DFT results

glassy Hf2Si2O5N2, reaction Hf-N + H2O → Hf-OH + H-N of one molecule with one Hf-N bond, at one 2.08 Å bond picked for a low transition state and for a low product, with the attacked Hf bonded to 3 N and 2 O, and the leaving N to 1 Si and 2 Hf at angles of 97° and 117° to the bond by PBE0-D3(BJ) on r2SCAN+rVV10 geometries (remark: a learned potential made the glass) => calculated zone-center band gap of the bare supercell before adding the molecule 4.85 eV, calculated zone-center band gap of the supercell with the intact molecule next to the reaction site 4.81 eV
glassy Zr2Al2O7, reaction Al-O + NH3 → Al-NH2 + H-O of one molecule with one Al-O bond, at one 1.96 Å bond picked as typical, with the attacked Al bonded to 5 O, and the leaving O to 1 Al and 2 Zr at angles of 102° and 139° to the bond by r2SCAN+rVV10 (remark: a learned potential made the glass) => calculated zone-center band gap of the bare supercell before adding the molecule 3.92 eV, calculated zone-center band gap of the supercell with the intact molecule next to the reaction site 3.86 eV
glassy Ta2O5, reaction Ta-O + H2O → Ta-OH + H-O of one molecule with one Ta-O bond, at one 1.85 Å bond picked for a low transition state, with the attacked Ta bonded to 5 O, and the leaving O to 2 Ta at an angle of 134° to the bond by PBE0-D3(BJ) on r2SCAN+rVV10 geometries (remark: a learned potential made the glass; the attacked bond doesn't fully break) => calculated HOMO–LUMO gap of the product cell at Γ 5.47 eV
glassy MgAl2O4, reaction Mg-O + H2O → Mg-OH + H-O of one molecule with one Mg-O bond, at one 2.05 Å bond picked as typical, with the attacked Mg bonded to 5 O, and the leaving O to 3 Al and 1 Mg at angles of 96°, 111° and 114° to the bond by PBE0-D3(BJ) on r2SCAN+rVV10 geometries (remark: a learned potential made the glass) => calculated zone-center band gap of the bare supercell before adding the molecule 6.05 eV, calculated zone-center band gap of the supercell with the intact molecule next to the reaction site 6.18 eV
borophosphosilicate glass with three B and two P to 14 Si (modelled as Si28B6P4O75), reaction P-O + HF → P-F + H-O of one molecule with one P-O bond, at one 1.56 Å bond picked as typical, with the attacked P bonded to 4 O, and the leaving O to 1 P and 1 Si at an angle of 134° to the bond by PBE0-D3(BJ) on r2SCAN+rVV10 geometries (remark: the glass is a bond-switching model) => calculated zone-center band gap of the bare supercell before adding the molecule 7.73 eV, calculated zone-center band gap of the supercell with the intact molecule next to the reaction site 7.81 eV, calculated HOMO–LUMO gap of the product cell at Γ 7.86 eV
amorphous silicon oxycarbide with 9% C and no H (modelled as Si42C10O64), reaction Si-O + NH3 → Si-NH2 + H-O of one molecule with one Si-O bond, at one 1.66 Å bond picked as typical, with the attacked Si bonded to 3 O and 1 C, and the leaving O to 2 Si at an angle of 129° to the bond by PBE0-D3(BJ) on r2SCAN+rVV10 geometries (remark: the glass is a bond-switching model) => calculated zone-center band gap of the bare supercell before adding the molecule 7.16 eV, calculated zone-center band gap of the supercell with the intact molecule next to the reaction site 7.10 eV, calculated electronic gap of the cell at k = 0 in the transition state (TS) 7.17 eV, calculated HOMO–LUMO gap of the product cell at Γ 6.98 eV
hybrid organosilica glass (SiCOH) with CH2 substituted for one in four bridging oxygens (simulation cell Si32C16O48H32), reaction Si-C + NH3 → Si-NH2 + H-C of one molecule with one Si-C bond, at one 1.87 Å bond picked as typical, with the attacked Si bonded to 2 O and 2 C, and the leaving C to 2 H and 2 Si at angles of 109°, 110° and 111° to the bond by PBE0-D3(BJ) on r2SCAN+rVV10 geometries (remark: the glass is a bond-switching model) => calculated zone-center band gap of the bare supercell before adding the molecule 7.17 eV, calculated zone-center band gap of the supercell with the intact molecule next to the reaction site 7.10 eV, calculated electronic gap of the cell at k = 0 in the transition state (TS) 5.69 eV, calculated HOMO–LUMO gap of the product cell at Γ 6.67 eV
glassy Si4O5N2, reaction Si-N + HF → Si-F + H-N of one molecule with one Si-N bond, at one 1.62 Å bond picked for a low transition state, with the attacked Si bonded to 4 N, and the leaving N to 2 Si at an angle of 142° to the bond by PBE0-D3(BJ) on r2SCAN+rVV10 geometries (remark: a learned potential made the glass) => calculated zone-center band gap of the bare supercell before adding the molecule 5.80 eV, calculated zone-center band gap of the supercell with the intact molecule next to the reaction site 6.18 eV
glassy Si2N2O, reaction Si-O + HF → Si-F + H-O of one molecule with one Si-O bond, at one 1.68 Å bond picked for a low product, with the attacked Si bonded to 3 O and 1 N, and the leaving O to 2 Si at an angle of 89° to the bond by PBE0-D3(BJ) on r2SCAN+rVV10 geometries (remark: a learned potential made the glass) => calculated zone-center band gap of the bare supercell before adding the molecule 4.96 eV
glassy Al2SiO5, reaction Si-O + HF → Si-F + H-O of one molecule with one Si-O bond, at one 1.63 Å bond picked as typical, with the attacked Si bonded to 4 O, and the leaving O to 2 Si at an angle of 170° to the bond by PBE0-D3(BJ) on r2SCAN+rVV10 geometries (remark: a learned potential made the glass; the highest of 2 saddles) => calculated electronic gap of the cell at k = 0 in the transition state (TS) 6.46 eV
Si40O40N18C10H14 model of amorphous SiOCN with 11 at.% hydrogen, reaction Si-N + HCl → Si-Cl + H-N of one molecule with one Si-N bond, at one 1.72 Å bond picked for a low transition state, with the attacked Si bonded to 1 O and 3 N, and the leaving N to 1 H and 2 Si at angles of 116° and 116° to the bond by PBE0-D3(BJ) on r2SCAN+rVV10 geometries (remark: the glass is a bond-switching model) => calculated zone-center band gap of the bare supercell before adding the molecule 6.04 eV, calculated zone-center band gap of the supercell with the intact molecule next to the reaction site 6.05 eV
Si28B24N54C8H10 model of amorphous SiBCN with 8 at.% hydrogen, reaction B-N + NH3 → B-NH2 + H-N of one molecule with one B-N bond, at one 1.48 Å bond picked for a low transition state, with the attacked B bonded to 2 N and 1 C, and the leaving N to 2 B and 1 Si at angles of 102° and 112° to the bond by PBE0-D3(BJ) on r2SCAN+rVV10 geometries (remark: the glass is a bond-switching model; this glass's gap and easiest reactions may be those of defects) => calculated zone-center band gap of the bare supercell before adding the molecule 4.30 eV, calculated zone-center band gap of the supercell with the intact molecule next to the reaction site 4.23 eV
organosilicate glass (SiCOH) with two methyl groups to three Si (modelled as Si27C18O45H54), reaction Si-O + CH3OH → Si-OCH3 + H-O of one molecule with one Si-O bond, at one 1.62 Å bond picked as typical, with the attacked Si bonded to 4 O, and the leaving O to 2 Si at an angle of 139° to the bond by PBE0-D3(BJ) on r2SCAN+rVV10 geometries (remark: the glass is a bond-switching model) => calculated zone-center band gap of the bare supercell before adding the molecule 7.97 eV, calculated zone-center band gap of the supercell with the intact molecule next to the reaction site 7.18 eV, calculated electronic gap of the cell at k = 0 in the transition state (TS) 7.68 eV, calculated HOMO–LUMO gap of the product cell at Γ 7.86 eV
amorphous HfAl2O5, reaction Hf-O + H2O → Hf-OH + H-O of one molecule with one Hf-O bond, at one 2.07 Å bond picked for a low transition state, with the attacked Hf bonded to 7 O, and the leaving O to 2 Al and 1 Hf at angles of 103° and 104° to the bond by PBE0-D3(BJ) on r2SCAN+rVV10 geometries (remark: a learned potential made the glass) => calculated zone-center band gap of the bare supercell before adding the molecule 6.57 eV, calculated zone-center band gap of the supercell with the intact molecule next to the reaction site 6.70 eV
glassy Al2O3, reaction Al-O + HBr → Al-Br + H-O of one molecule with one Al-O bond, at one 1.79 Å bond picked as typical, with the attacked Al bonded to 4 O, and the leaving O to 3 Al at angles of 125° and 134° to the bond by PBE0-D3(BJ) on r2SCAN+rVV10 geometries (remark: a learned potential made the glass; the molecule falls apart with no barrier) => calculated HOMO–LUMO gap of the product cell at Γ 5.72 eV
glassy Al3O3N, reaction Al-O + H2O → Al-OH + H-O of one molecule with one Al-O bond, at one 1.72 Å bond picked as typical, with the attacked Al bonded to 3 O and 1 N, and the leaving O to 3 Al at angles of 109° and 144° to the bond by r2SCAN+rVV10 (remark: a learned potential made the glass; the attacked bond doesn't fully break) => calculated electronic gap of the cell at k = 0 in the transition state (TS) 3.77 eV, calculated HOMO–LUMO gap of the product cell at Γ 3.74 eV
Si36O75H6 model of amorphous SiO2 with a 1:6 OH-to-Si ratio, reaction Si-O + HF → Si-F + H-O of one molecule with one Si-O bond, at one 1.64 Å bond picked for a low transition state, with the attacked Si bonded to 4 O, and the leaving O to 2 Si at an angle of 120° to the bond by PBE0-D3(BJ) on r2SCAN+rVV10 geometries (remark: the glass is a bond-switching model) => calculated zone-center band gap of the bare supercell before adding the molecule 8.28 eV, calculated zone-center band gap of the supercell with the intact molecule next to the reaction site 8.31 eV, calculated electronic gap of the cell at k = 0 in the transition state (TS) 8.22 eV, calculated HOMO–LUMO gap of the product cell at Γ 8.23 eV
hydrogenated amorphous silicon carbide (SiC:H) with 42% H (modelled as Si40C44H60), reaction Si-C + H2 → Si-H + H-C of one molecule with one Si-C bond, at one 1.94 Å bond picked for a low transition state, with the attacked Si bonded to 3 C and 1 Si, and the leaving C to 1 H and 3 Si at angles of 105°, 111° and 112° to the bond by r2SCAN+rVV10 (remark: the glass is a bond-switching model) => calculated zone-center band gap of the bare supercell before adding the molecule 3.16 eV, calculated zone-center band gap of the supercell with the intact molecule next to the reaction site 3.14 eV, calculated electronic gap of the cell at k = 0 in the transition state (TS) 2.73 eV, calculated HOMO–LUMO gap of the product cell at Γ 3.20 eV
amorphous AlN, reaction Al-N + HBr → Al-Br + H-N of one molecule with one Al-N bond, at one 1.87 Å bond picked as typical, with the attacked Al bonded to 4 N, and the leaving N to 3 Al at angles of 110° and 114° to the bond by PBE0-D3(BJ) on r2SCAN+rVV10 geometries (remark: a learned potential made the glass; the molecule falls apart with no barrier; the attacked bond doesn't fully break) => calculated HOMO–LUMO gap of the product cell at Γ 4.13 eV
glassy Si3N4, reaction Si-N + HF → Si-F + H-N of one molecule with one Si-N bond, at one 1.74 Å bond picked as typical, with the attacked Si bonded to 4 N, and the leaving N to 3 Si at angles of 109° and 130° to the bond by PBE0-D3(BJ) on r2SCAN+rVV10 geometries (remark: a learned potential made the glass; the molecule splits at another bond first; the attacked bond doesn't fully break) => calculated HOMO–LUMO gap of the product cell at Γ 4.94 eV
a-Si:H with 10 at.% H (H12Si108 model), reaction Si-Si + HF → Si-F + H-Si of one molecule with one Si-Si bond, at one 2.45 Å bond picked for a low transition state, with the attacked Si bonded to 4 Si, and the leaving Si to 4 Si at angles of 102°, 114° and 118° to the bond by r2SCAN+rVV10 (remark: a learned potential made the glass; the highest of 4 saddles; a higher saddle may lie on the way) => calculated electronic gap of the cell at k = 0 in the transition state (TS) 1.08 eV
amorphous hydrogenated silicon carbonitride (a-SiCN:H) containing 39 at.% hydrogen (Si36N22C28H54 model), reaction Si-N + H2S → Si-SH + H-N of one molecule with one Si-N bond, at one 1.75 Å bond picked as typical, with the attacked Si bonded to 1 N and 3 C, and the leaving N to 3 Si at angles of 119° and 143° to the bond by PBE0-D3(BJ) on r2SCAN+rVV10 geometries (remark: the glass is a bond-switching model) => calculated zone-center band gap of the bare supercell before adding the molecule 5.67 eV, calculated zone-center band gap of the supercell with the intact molecule next to the reaction site 5.67 eV, calculated electronic gap of the cell at k = 0 in the transition state (TS) 5.48 eV, calculated HOMO–LUMO gap of the product cell at Γ 5.57 eV
glassy ZrO2, reaction Zr-O + HCl → Zr-Cl + H-O of one molecule with one Zr-O bond, at one 2.02 Å bond picked as typical, with the attacked Zr bonded to 7 O, and the leaving O to 3 Zr at angles of 107° and 145° to the bond by PBE0-D3(BJ) on r2SCAN+rVV10 geometries (remark: a learned potential made the glass) => calculated zone-center band gap of the bare supercell before adding the molecule 5.95 eV
silicon-rich amorphous SiN:H network in which H makes up 13% of the atoms (Si52N56H16 cell), reaction Si-H + HF → Si-F + H2 of one molecule with one Si-H bond, at one 1.48 Å bond picked as typical, with the attacked Si bonded to 1 H and 3 N, and the leaving H to 1 Si by r2SCAN+rVV10 (remark: the glass is a bond-switching model) => calculated zone-center band gap of the bare supercell before adding the molecule 2.65 eV, calculated zone-center band gap of the supercell with the intact molecule next to the reaction site 2.66 eV, calculated electronic gap of the cell at k = 0 in the transition state (TS) 2.65 eV, calculated HOMO–LUMO gap of the product cell at Γ 2.65 eV